Computed values

Formula; Symmetry; Case; Theory; Remark; Result; lab value
hexagonal ordered NiS0.5Se0.5; No. 187; (11-20) slab, film 7.0 angstroms in thickness; GGA-PBEsol; -; electron work function 4.84 eV; -
orthorhombic TiSi (titanium monosilicide); No. 65; -; r²SCAN; -; "N(E) within ~0.2 eV of EF 0.546 states/eV per atom; average vF 4.751 10⁵ m/s"; -
phenacite-type germanium nitride; -; (0001) slab, film 7.7 angstroms in thickness; revPBE+D3(BJ); -; calculated energy gap 0.83 eV; -
TaAsO5; P4/nmm; -; SevenNet-0 (machine-learned potential); -; bulk elastic modulus 119 GPa; -
tetragonal TiTaNbC3; No. 107; (110) slab, film 8.9 angstroms in thickness; LDA; -; calculated energy gap 0.00 eV; -
titanium dioxide(B); -; (100) slab, film 17.3 angstroms in thickness; HSE; -; ionization potential 8.49 eV; TiO2 (phase not stated): ionisation energy = 7.3 eV
rhombohedral ordered Sc0.6In0.2Al0.2N; No. 160; -; GGA-PBEsol; -; formation energy per atom -1.44 eV atom⁻¹; -
M'-yttrium tantalate; No. 13; (010) slab, film 16.6 angstroms in thickness; HSE06@PBE; -; electron affinity χ 2.81 eV; -
trigonal ordered Ga0.5Al0.5As; No. 156; (11-20) slab, film 4.0 angstroms in thickness; GGA-PBEsol; doubtful: it includes the strain energy of another functional's geometry; surface formation energy 0.61 J/m^2; -
Y2TaNbO8; C2; neutral H interstitial, 24-atom cell; AM05; -; "total spin moment ms of the cell 1 Bohr magnetons; maximum site-projected spin moment 0.331 Bohr magnetons"; -
orthorhombic ThPd; No. 62; (001) slab, film 11.6 angstroms in thickness; r²SCAN; -; "⟨dNN⟩ 2.904 angstrom; film thickness (nucleus to nucleus) 10.29 angstrom; shortest interatomic distance 2.846 angstrom"; -
monoclinic CuIn2; No. 12; (010) slab, film 3.5 angstroms in thickness; PET-OMAD-S (machine-learned potential); -; surface formation energy 0.75 J/m^2; -
MnFe3; P-6m2; (11-20) surface, 7.3 Å film; LDA; doubtful: it includes the strain energy of another functional's geometry; surface formation energy 4.69 J/m^2; -
marcasite FeS2; Pnnm; -; LDA; -; "calculated widest band gap in the vicinity of the Fermi level 0.750 eV; calculated E_LUMO − E_HOMO 0.750 eV"; -
orthorhombic Ga2InP2As; No. 44; (010) slab, film 6.0 angstroms in thickness; r²SCAN; -; electron affinity χ 5.04 eV; -
trigonal In2AlNP2; No. 156; (11-20) slab, film 3.8 angstroms in thickness; r²SCAN; -; "⟨dNN⟩ 2.178 angstrom; film thickness (nucleus to nucleus) 2.878 angstrom; shortest interatomic distance 2.060 angstrom"; -
rhombohedral ordered AlP0.5As0.5; No. 160; -; PET-OMat-S (machine-learned potential); -; bulk elastic modulus 74 GPa; -
BeGeP2; I-42d; -; GGA-PBEsol; -; "calculated widest band gap in the vicinity of the Fermi level 0.757 eV; calculated E_LUMO − E_HOMO 0.757 eV"; -
rhombohedral ordered Sn0.5Ge1.5SiN4; No. 160; Al at the Si position (6-fold site), on 1 of 4 sublattice sites; HSE; doubtful; total spin moment ms of the cell 0.997 Bohr magnetons; -
4H-silver; -; (0001) slab, film 16.5 angstroms in thickness; GGA-PBEsol; -; N(E) within ~0.2 eV of EF 0.294 states/eV per atom; -
orthorhombic Hf3N2O3; No. 63; -; GGA-PBEsol; -; "length of lattice vector a 4.022 angstrom; cell parameter along the b axis 10.48 angstrom; c 10.49 angstrom; mass per unit volume 9.186 g/cm^3; ⟨dNN⟩ 2.083 angstrom; mean Hf–neighbor distance (6 nearest neighbors) 2.131 angstrom"; -
A15 triniobium aluminide; No. 223; W at the Nb position, on 1 of 24 sublattice sites; PET-OMat-S (machine-learned potential); -; substitutional energy 0.18 eV; -
orthorhombic CdS (cadmium sulfide); No. 44; Mn at the Cd position, -1% biaxial strain in the (110) plane, 1/16 doping; RPBE; -; "total spin moment ms of the cell 5 Bohr magnetons; maximum site-projected spin moment 4.549 Bohr magnetons"; -
hcp copper; -; (0001) slab, film 8.3 angstroms in thickness; GGA-PBE; -; electron work function 4.74 eV; Cu (fcc, Fm-3m): work function = 4.4 eV (polycrystal)